Simulation summary

PBEsol run on AlF3 [Pm-3m] finished: mean electronic relative permittivity = 1.927, long-wavelength refractive index (mean over directions) = 1.388, birefringence (extraordinary less ordinary index) = 0.000; vs measured: AlF3 (R-3c): refractive index = 1.376
r²SCAN+D3(BJ) run on AuAsCO [P21/m] finished: volume = 21.0 Å³/atom